- formation of SiI<sub>2</sub>* and Me-amd* from SiI<sub>2</sub>N(C(CH<sub>3</sub>)(NCH<sub>3</sub>))(CH<sub>3</sub>)* on the Si-terminated (011) facet of IrSi (indexed with b < a < c), Me-amd: N,N'-dimethylacetamidinate: r²SCAN+rVV10//rev-vdW-DF2 (remark: not checked against measurements) reaction energy at infinite separation of the adsorbed species -0.48 eV
- initially clean RuAl(110) after adsorption of 8.0 Br atoms per nm², reaction 1/2 Br2(g) → Br(surface), surface unit cell of 1.00 nm²: r²SCAN+rVV10 (remark: this method missed its lab check; r2SCAN+rVV10's magnetism here may be an artefact) coverage-averaged reaction energy, 0 → this coverage -2.25 eV, average reaction energy from 4.0 per nm² to this coverage -2.08 eV
- HF-assisted aqueous-phase reaction GeH<sub>2</sub>(GeH<sub>3</sub>)-GeH<sub>3</sub> + H2O (Ge–Ge cleavage, Ge cluster model), 3 additional explicit water molecules, 1 M etchant, direct pathway without adduct formation: ωB97M-V/SMD//B3LYP-D4 (remark: this method missed its lab check) E<sub>el</sub>(reactant complex) − E<sub>el</sub>(separated reactants) -29.2 kJ/mol, electronic energy of the transition state relative to the separated reactants (Ge-O forms, Ge-Ge breaks and H transfer) 119.2 kJ/mol, electronic energy change from the isolated reactants to the product complex -3.8 kJ/mol
- bare CoSi2(111), ending in a Si-Co-Si trilayer, C atom (bonded to 3 H and N; one of 4 alike) of intact adsorbed SiMe2(NMe2)2, coverage 0.91 per nm²: PBEsol ΔSCF on r²SCAN+rVV10 geometries (remark: its lab check passed, but had no case like this; the hole is probably overscreened in this small cell) E<sub>B</sub>(C 1s) (E<sub>F</sub> = 0, calibrated to one experimental line) 285.85 eV
- substitutional Mo on one Si site 5.1 Å below the Si-terminated PtSi(011) surface, lattice parameters b < a < c: rev-vdW-DF2 (remark: this method missed its lab check on pure metals) substitutional energy of Mo at the Si site (μ_Mo and μ_Si from the pure solids) 3.15 eV
- the reaction N2H4* → NH2NH* + H* on Mo(110) precovered with 7.1 F per nm², 1.12 nm² cell: harmonic transition-state theory on r²SCAN+rVV10//rev-vdW-DF2 (remark: the same calculation in rev-vdW-DF2 missed its lab check on clean surfaces' barriers; the layer rearranges into a higher form than its reference, and a lower one may exist) base-10 logarithm of the forward reaction rate constant in s⁻¹ at 200 °C 5.5, base-10 logarithm of the forward reaction rate constant in s⁻¹ at 300 °C 6.9, base-10 logarithm of the forward reaction rate constant in s⁻¹ at 400 °C 7.9, log10 of the reverse rate constant in s⁻¹ at 300 °C, per site at unit coverages -1.1
- one Ti atom on free-standing monolayer 1H-MoSe2 with O in place of one Se of the upper face: HSE06+rVV10 on r²SCAN+rVV10 geometries (remark: not checked against measurements; from below, a trap on the path costs more to leave; assumes that the spin changes freely) ΔE‡ for downward passage through the sheet, relative to the landing site on the upper face 1.04 eV, ΔE‡ for upward passage through the sheet, relative to the landing site on the lower face 0.17 eV
- surface reaction Ru(cyclo[CH<sub>2</sub>CHCHCHCHCH])_ads → Ru_ads + cyclo[CH<sub>2</sub>CHCHCHCHCH]_ads on Ru(10-11): RPBE//rev-vdW-DF2 (remark: this method puts whole depositions too far uphill) reaction energy at infinite separation of the adsorbed species -0.13 eV
- gaseous (CF3)2CHOH, name: hexafluoroisopropanol: r²SCAN-D4//ωB97X-D3(BJ) (remark: this method's mean absolute error is over its lab check's limit) vertical IP 11.55 eV
- polar orthorhombic (Pca21) ZrO<sub>2</sub>, at the equilibrium lattice parameters: r²SCAN+rVV10 unit-cell volume per cation site 33.89 Å³, ⟨δ<sub>polar</sub>⟩ of the anions from fluorite sites 0.289 angstrom
- amorphous Al<sub>2</sub>O<sub>3</sub> with 7.2 OH/nm², reaction [C6H13S]* + MoO2Cl2 → Cl* + [C6H13S]MoO2Cl at a full inhibitor layer of hexanethiol (bound by HexSH + OH* → C6H13S* + H2O; 4.5 per nm²), 1.11 nm² periodic slab, gas held at 10 Pa: transition-state theory on HSE06-D3(BJ)//r²SCAN+rVV10 (remark: not checked against measurements; from a constrained structure, not a true saddle; one patch of a glass that a learned potential made; the slab has a lower form; with estimated vibrations) Arrhenius parameter E<sub>a</sub> for the rate constant from the adsorbed state at 400 °C 0.50 eV, log10 k<sub>fwd</sub> (k<sub>fwd</sub> in s⁻¹, adsorbed reactant) at 400 °C 9.5, log10 of the back-reaction rate constant in s⁻¹ at 400 °C 10.8, log10 of the probability of reaction per gas-surface collision at 400 °C -3.3
- transition state of the gas-phase reaction Hf(CH3)2Cp2 + SiH(OSiH3)3 → HfH(CH3)2Cp + Si(OSiH3)3(cyclo[CHCHCHCHCH]), singlet path; second reactant: a molecular model of a hydride; surface modeled: silica: ωB97X-D3(BJ) (remark: another of the model's groups binds in the highest saddle, which may lie too low) C-Si MBO (additional reactant–reactant bond) 0.22, sum of Hirshfeld charges on the atoms of the first reactant -0.01 e
- low-k organosilicate glass (SiCOH) with a 1:1 CH3:Si ratio (Si<sub>22</sub>C<sub>22</sub>O<sub>33</sub>H<sub>66</sub> supercell), reaction Si-O + HBr → Si-Br + H-O of one molecule with one Si-O bond, cleavage of one 1.65 Å bond chosen for a low-lying product, between an attacked Si bonded to 3 O and 1 C and a leaving O bridging 2 Si at an angle of 128°: r²SCAN+rVV10 (remark: barely checked against measurements; the glass is a bond-switching model; probably about 0.2 eV too low, to judge by coupled cluster on molecules) transition-state energy relative to the gas-phase molecule and pristine glass 1.08 eV, ΔE‡ relative to the molecule's lowest minimum beside the bond 1.26 eV
- gaseous Mo(iPrCp), name: (isopropylcyclopentadienyl)molybdenum: ωB97M-V//ωB97X-D3(BJ) (remark: not checked against measurements) adiabatic ionisation potential (AIP) for forming the rearranged cation 5.44 eV, VEA 0.78 eV, adiabatic EA 0.97 eV, vertical detachment energy (VDE) of the anion 1.01 eV
- tetragonal P42/nmc ZrO<sub>2</sub> with Si substituting 12.5% of the cations, σ = 0, single SQS configuration, Zr<sub>28</sub>Si<sub>4</sub>O<sub>64</sub>: hybrid DFT (HSE06) (remark: not checked against measurements; the tetragonal cell is distorted, and is tetragonal only on average) calculated bandgap (counting any defect levels) 5.63 eV
- the reaction SiF4* → SiF3* + F* on W(110): r²SCAN+rVV10//rev-vdW-DF2 (remark: the same calculation in rev-vdW-DF2 missed its lab check; DFT didn't follow the whole path) E<sub>TS</sub> − E<sub>IS</sub>, with the adsorbed reactant as initial state 0.09 eV, saddle-point energy with respect to the gaseous reactant -0.23 eV